Simulation summary

| crystal | space group | case | functional | remark | result |
|---|---|---|---|---|---|
| La$_{6}$Al$_{2}$O | Fm$\bar{3}$m | point defect Al$_\text{La}^{0}$, pure-element reservoirs, 36-atom supercell | PBEsol | doubtful | formation energy E$_{f}$ 0.38 eV |
| RuRh$_{3}$ | P4/mmm | (110) slab, 3.8 Å thick | PBEsol | - | N(E) within ~0.2 eV of E$_{F}$ 1.977 states/eV per atom |
| VPd$_{8}$ | I4/mmm | point defect Au$_\text{Pd}$ (next to 10 Pd and 2 V), substitution level 1/24 | r²SCAN | - | N(E) within ~0.4 eV of E$_{F}$ 0.974 states/eV per atom |
| HfNiAuAl | P$\bar{3}$m1 | - | PBEsol | - | enthalpy of formation -0.61 eV per atom |
| CdZnSiGeAs$_{4}$ | I$\bar{4}$ | - | HSE06 | - | computed largest gap near E$_{F}$ 1.342 eV; computed energy separation between the highest filled and lowest empty states 1.342 eV |
| RuAgCu$_{2}$ | P3m1 | (11$\bar{2}$0) slab, 8.0 Å thick | LDA | - | N(E) within ~0.2 eV of E$_{F}$ 0.798 states/eV per atom |
| CrGaSe$_{3}$ | Cmc2$_{1}$ | - | r2SCAN+rVV10 | - | magnetic moment per atom 0.60 μ_B/atom |
| NbPtB | Cmcm | point defect O$_\text{i}^{0}$, 30-site supercell | HSE06 | - | N(E) within ~0.4 eV of E$_{F}$ 0.279 states/eV per atom |
| NiAgCu$_{2}$ | R3m | (11$\bar{2}$0) slab, 7.9 Å thick | r2SCAN+rVV10 | - | magnetic moment per atom 0.13 μ_B/atom |
| UIr$_{2}$Si$_{2}$ | I4/mmm | point defect Vac$_\text{U}^{0}$, 30-site supercell | PBEsol | - | average outward movement of the atoms coordinating the defect site -0.001 Å; maximum atomic displacement in the host lattice 0.078 Å |
| Sc$_{4}$Zr | I4/m | (110) slab, 5.1 Å thick | HSE06 | - | WF 2.92 eV |
| Ge$_{7}$Si$_{7}$C$_{2}$ | Cm | point defect H$_\text{i}^{0}$, 32-site supercell | r²SCAN | - | maximum atomic displacement in the host lattice 0.613 Å |
| Ti$_{3}$AgAl$_{4}$ | P2/m | point defect Vac$_\text{Ag}^{0}$, 32-site supercell | HSE06 | - | N(E) within ~0.4 eV of E$_{F}$ 0.538 states/eV per atom |
| Cr$_{5}$NiS$_{8}$ | P$\bar{1}$ | - | vdW-DF-cx | not the ground state; doubtful: it includes the strain energy of another functional's geometry | enthalpy of formation -0.77 eV per atom |
| Sc$_{3}$Sb$_{2}$Te | C2/m | - | HSE06 | - | computed E$_{g}$ 0.00 eV |
| LaPtInGa$_{2}$ | P4/nmm | - | HISS+SOC | - | N(E) within ~0.2 eV of E$_{F}$ 0.347 states/eV per atom |
| Mn$_{7}$As$_{3}$P | Amm2 | - | r²SCAN | - | magnetic moment per atom 1.89 μ_B/atom |
| RuPd$_{5}$GeSi$_{2}$ | Amm2 | point defect Ge$_\text{Pd}^{0}$ (site 3 of 3), 36-site supercell | r²SCAN | - | N(E) within ~0.4 eV of E$_{F}$ 0.338 states/eV per atom |
| M-type GdTaO4 | C2/c | Sn substituting for Ta, 1 in 4 | PBEsol | - | lattice constant a 7.052 Å; unit cell dimension b 10.99 Å; lattice constant c 5.102 Å; mean dopant–neighbour distance over the 4 closest atoms 2.006 Å; lattice volume change on a per-atom basis 0.684 % |
| Ca$_{4}$NiS$_{6}$ | R$\bar{3}$c | - | r²SCAN | - | electron effective mass m* 0.40 m_0 |
| SrNi$_{2}$F$_{6}$ | P$\bar{3}$1m | - | optPBE-vdW | - | maximum local spin moment 1.685 μB |
| BaSrMgTaO$_{6}$ | F$\bar{4}$3m | point defect Mg$_\text{Sr}^{0}$, 40-site supercell | HSE06 | - | N(E) within ~0.4 eV of E$_{F}$ 0.501 states/eV per atom |
| RhCo$_{2}$ | P4/nmm | - | SevenNet-l3i5 (machine-learned potential) | - | C$_{44}$ 172.3 GPa; Poisson's ratio (Voigt–Reuss–Hill average) 0.320; polycrystalline longitudinal sound velocity 6.162 km/s; shear sound speed (polycrystalline) 3.170 km/s; Debye temperature from elastic wave velocities 463.5 K |
| Ba$_{2}$SrAu$_{6}$ | P6/mmm | (10$\bar{1}$0) slab, 21.4 Å thick | r²SCAN | - | N(E) within ~0.2 eV of E$_{F}$ 0.282 states/eV per atom |
| LaGaSe$_{2}$ | Cmcm | (110) slab, 8.2 Å thick | HSE06 | doubtful | computed E$_{g}$ 0.21 eV |
| RuIr$_{3}$ | P6$_{3}$/mmc | point defect Pd$_\text{Ir}$, substitution level 1/18 | r²SCAN | - | N(E) within ~0.4 eV of E$_{F}$ 1.089 states/eV per atom |
| Ba$_{3}$In$_{2}$Ge$_{4}$ | C2/m | point defect Sb$_\text{Ge}$ (next to 3 In), substitution level 1/12 | optB88-vdW | - | N(E) within ~0.4 eV of E$_{F}$ 0.301 states/eV per atom |
| MgLa$_{3}$Ag$_{4}$ | P4/mmm | point defect Vac$_\text{Ag}^{0}$ (13-fold site), 32-site supercell | r²SCAN | - | N(E) within ~0.4 eV of E$_{F}$ 0.863 states/eV per atom |
| Ag6Al | I4/mmm | - | PBEsol | - | frequency of the lowest Γ-point optical mode (negative values denote imaginary frequencies) 53.35 1/cm |
| Ge6SSeTe4 | Pm | neutral Ge vacancy (next to 2 S, 2 Se and 2 Te), 24-atom cell, from the pure elements | r2SCAN+SOC | doubtful: it includes the strain energy of another functional's geometry | formation energy E$_{f}$ -0.06 eV |
| Rh4Co | R-3m | (10-11) surface, 4.6 Å film | BEEF-vdW | - | WF 5.15 eV |
| Nb$_{5}$Cr$_{4}$Fe | P4/mmm | (101) slab, 9.0 Å thick | PBEsol | doubtful | WF 3.79 eV |